Simulation summary

At the DFT-PBEsol level, a neutral Ga self-interstitial in tetragonal ordered In0.5Ga0.25Al0.25Te (space group I-42m, #121) (32-atom simulation cell) shows a largest atomic shift in the host crystal of 1.803 Å.